Calculated properties

Within HISS, Pt3Sn2 in Pnma is found to have a calculated band gap of 0.00 eV.

MgZn2HgSeTe3 in Pm, monoclinic was studied in evGW0@PBEsol, where its calculated band gap equals 1.57 eV.

The (110) surface of LiLuNiGe in F-43m (8.7 Å film) was studied in HSE06, where its calculated band gap equals 0.00 eV.

Within TPSSh, Ag4CdHgSn2S4Se4 in P1, triclinic is found to have a calculated band gap of 0.68 eV.

The (110) surface of K2MnHgCl6 in P-1 (14.4 Å film) was studied in HSE06 (remark: not the ground state; doubtful: the cells may differ in a second way, such as a distortion that only some of them made, so their differences needn't come from the stated change), where its calculated band gap equals 3.92 eV.

Within r²SCAN, Rb2MgClBr3 in Immm, orthorhombic is found to have a calculated band gap of 4.80 eV.

the BaScAuS3 (010) surface in P2_1/m, monoclinic (3.9 Å film) was studied in HSE06, where its calculated band gap equals 3.67 eV.

CoCuAl2 in Cmme was studied in r²SCAN+rVV10, where its calculated band gap equals 0.00 eV.

NbPt2Pd6 in C2/m was studied in HISS, where its calculated band gap equals 0.00 eV.

Within r²SCAN, SrSnS2 in P2_1/m, monoclinic is found to have a calculated band gap of 0.71 eV.

Within HSE06, the CaZnGe (11-20) surface in P6_3/mmc, hexagonal (4.2 Å film) is found to have a calculated band gap of 0.27 eV.

Within HSE12, the Pb4CdSTe4 (11-20) surface in R-3m, rhombohedral (8.8 Å film) is found to have a calculated band gap of 1.78 eV.

A (10-10) film of RuZn2Si (about 10 Å thick (on the ordered crystal's own axes), with Rh for the outermost Ru) was studied in HSE06, where its calculated band gap equals 0.00 eV.

the MgCdO2 (010) surface in Pmmn, orthorhombic (9.0 Å film) was studied in HISS, where its calculated band gap equals 3.55 eV.

Within r²SCAN, the CeSi2 (110) surface in I4_1/amd, tetragonal (7.1 Å film) is found to have a calculated band gap of 0.00 eV. Experimentally, bulk CeSi2 (ThSi2 type, I41/amd) has a band gap of 0 eV (a metal, no gap).

Within HSEsol, the Nb4AuSiC2 (11-20) surface in P-6m2, hexagonal (4.8 Å film) is found to have a calculated band gap of 0.00 eV.

Within HSEsol, the MgAgBi (110) surface in F-43m, cubic (21.1 Å film) is found to have a calculated band gap of 0.00 eV.

Within HSE06, Hf8Sn in I4/mmm is found to have a calculated band gap of 0.00 eV.

Within r²SCAN, the Fe5B2 (100) surface in Cmmm, orthorhombic (7.2 Å film) is found to have a calculated band gap of 0.00 eV.

the antiperovskite Sr3GeO (001) surface in Pnma, orthorhombic (14.1 Å film) was studied in BEEF-vdW (remark: doubtful: the gap is so narrow that the bands may be crossed or inverted), where its calculated band gap equals 0.02 eV.

Within HSE06, CsTiTe2 in C2/c, monoclinic is found to have a calculated band gap of 1.90 eV.

NaLiTe in Pnma, orthorhombic was studied in rSCAN, where its calculated band gap equals 3.06 eV.

Within PBEsol, the Zr2Ti3Ni2 (110) surface in C2/m, monoclinic (14.3 Å film) is found to have a calculated band gap of 0.00 eV.

the Ru5Rh (10-10) surface in R32, rhombohedral (6.7 Å film) was studied in HSE06, where its calculated band gap equals 0.00 eV.

Within HSE06, LiTaCoGa in F-43m, cubic is found to have a calculated band gap of 1.55 eV.

Within r²SCAN+rVV10, a 2D sheet of SiSTe in P2_1/c, monoclinic (2 layers) is found to have a calculated band gap of 2.38 eV.

SrAuP in P6_3/mmc, hexagonal was studied in LDA, where its calculated band gap equals 0.00 eV.

HfSn3Te4 in I4mm, tetragonal was studied in r²SCAN, where its calculated band gap equals 0.00 eV.

the Co3Ga4 (0001) surface in R-3m, rhombohedral (6.4 Å film) was studied in PBEsol, where its calculated band gap equals 0.00 eV.

the NaCoNi2O6 (100) surface in C2/m, monoclinic (9.3 Å film) was studied in LDA+U, where its calculated band gap equals 0.36 eV.

Within HSE06, the CaCuAl (100) surface in I4/mmm, tetragonal (8.6 Å film) is found to have a calculated band gap of 0.00 eV.

The (10-10) surface of β-Cr2N in P-31m (8.2 Å film) was studied in HSE06, where its calculated band gap equals 0.00 eV. When bulk Cr2N (P-31m) is measured, the band gap is 0 eV (metallic, no gap).